Computed values

1. AuPd<sub>3</sub>Ca<sub>2</sub> (R-3m), neutral interstitial C, supercell size: 24 atoms: vdW-DF2 mean density of states in a window of roughly ±0.4 eV centred on E<sub>F</sub> 0.384 states/eV per atom
2. eta-Mn<sub>3</sub>N<sub>2</sub> (I4/mmm): DFT-PBEsol (remark: not the ground state) heat of formation -0.29 eV per atom [lab value: formation enthalpy = -204.2 kJ/mol, or -0.4233 eV/atom (tetragonal)]
3. MnFe2Co3Ni6 (P2/m), Ag substituting for Fe, 1 in 4: DFT-r2SCAN substitution energy 1.86 eV
4. Sn<sub>6</sub>Mg<sub>5</sub>Ca (C2/m): DFT-PBEsol Debye temperature derived from elastic moduli 194.0 K
5. AgIrBa<sub>2</sub>N (P4/mmm), neutral Ba vacancy, supercell size: 30 atoms: DFT-r2SCAN greatest distance moved by any host atom 0.486 angstrom
6. Pd<sub>3</sub>Se(100) surface (Cmcm), 11.5 Å thick: optB88-vdW computed electronic band gap 0.00 eV
7. Cd<sub>5</sub>S<sub>2</sub>Se<sub>3</sub>(100) surface (I-4m2), 8.5 Å thick: SCAN+rVV10 computed electronic band gap 1.73 eV
8. Cu<sub>8</sub>Fe(110) surface (I4/mmm), 10.7 Å thick: DFT-r2SCAN (remark: not the ground state) mean density of states in a window of roughly ±0.2 eV centred on E<sub>F</sub> 0.474 states/eV per atom, spin polarization near the Fermi level -42.23 %, highest spin magnetic moment among all atomic sites 3.104 Bohr magnetons
9. Zr5Fe4Rh (P4/mmm), (110) surface, 4.5 Å film: DFT-PBEsol E<sub>vac</sub> − E<sub>F</sub> 3.81 eV
10. AlGa<sub>3</sub>InP<sub>5</sub> (Cm): DFT-r2SCAN hole eff. mass (directional harmonic avg.) 0.397 m_0
11. TaNi3 (Pm-3n), neutral Ni vacancy, 32-atom cell: DFT-r2SCAN average displacement of first-nearest-neighbor atoms away from the defect site -0.018 angstrom, greatest distance moved by any host atom 0.124 angstrom
12. W<sub>6</sub>ZrB<sub>7</sub> (P-1), small pair separation: DFT-HSE06 mean density of states in a window of roughly ±0.4 eV centred on E<sub>F</sub> 0.298 states/eV per atom
13. Al<sub>3</sub>Pt (Cmcm), neutral Pt vacancy, supercell size: 32 atoms: MS-B86bl mean density of states in a window of roughly ±0.4 eV centred on E<sub>F</sub> 0.287 states/eV per atom
14. GaZr<sub>4</sub>Si (I422), neutral native Zr interstitial, supercell size: 24 atoms: DFT-r2SCAN greatest distance moved by any host atom 0.515 angstrom
15. Cu<sub>4</sub>Ti<sub>2</sub>ZrHfSi<sub>8</sub> (I4mm): vdW-DF3-opt2 mean density of states in a window of roughly ±0.4 eV centred on E<sub>F</sub> 0.408 states/eV per atom
16. Al<sub>4</sub>CuCo (P3m1), neutral Co vacancy, supercell size: 24 atoms: DFT-r2SCAN greatest distance moved by any host atom 0.102 angstrom
17. Mo<sub>3</sub>WTaN<sub>5</sub> (P3m1), Hf substitutional on W, 1-in-4 replacement: DFT-r2SCAN unit cell dimension a 2.891 angstrom, length of lattice vector c 14.26 angstrom, average nearest-neighbor distance at the 6-coordinate dopant site 2.220 angstrom, change in average atomic volume 0.615 %
18. Ga<sub>7</sub>Te<sub>10</sub> (R32), I substitutional on Te (site 1 of 5), 1-in-20 replacement: PET-MAD-S 1.6 (machine-learned potential) substitution energy 0.10 eV
19. AuCu3Al2 (I41/amd), (001) surface, 11.5 Å film: DFT-r2SCAN E<sub>vac</sub> − E<sub>F</sub> 4.58 eV
20. Co5Ag3 (P3m1), Zn substituting for Co (site 5 of 5), 20% Zn: DFT-r2SCAN unit cell dimension a 2.694 angstrom, length of lattice vector c 17.43 angstrom, average nearest-neighbor distance at the 12-coordinate dopant site 2.754 angstrom, change in average atomic volume 2.217 %
21. GaNiPdSc (F-43m), Ta substitutional on Sc, 1-in-8 replacement: DFT-PBEsol substitution energy 1.25 eV
22. CdTl<sub>2</sub>GeSe<sub>4</sub> (I-42m): DFT-PBEsol second-order elastic constant C<sub>33</sub> 74.73 GPa, second-order elastic constant C<sub>44</sub> 10.00 GPa, Poisson's ratio (Voigt–Reuss–Hill average) 0.322, aggregate compressional wave velocity V<sub>P</sub> 2.548 km s⁻¹, aggregate shear-wave velocity V<sub>S</sub> 1.305 km s⁻¹, Debye temperature derived from elastic moduli 146.4 K
23. PdAs<sub>2</sub>O<sub>6</sub>(11-20) surface (P-31m), 4.9 Å thick: DFT-PBEsol valence band maximum below the vacuum level 7.42 eV
24. AlInSe<sub>2</sub>(010) surface (C2/c), 12.1 Å thick: DFT-r2SCAN mean distance to the closest neighbouring atom 2.566 angstrom, separation of the film's two opposite outermost atomic planes 10.88 angstrom, separation of the closest pair of atoms 2.369 angstrom